1. Dy3CuGeSe7 (P63), substitutional Mg on the Cu site: HSE06 (remark: 4f levels left out) E(1+/0) - E_VBM 2.01 eV, E_CBM - E(1+/0) 0.02 eV
2. hafnium titanate (I41/a), O interstitial: HSE06 E(2+/0) - E_VBM 0.89 eV, E_CBM - E(2+/0) 4.08 eV, E(0/2-) - E_VBM 2.47 eV, E_CBM - E(0/2-) 2.50 eV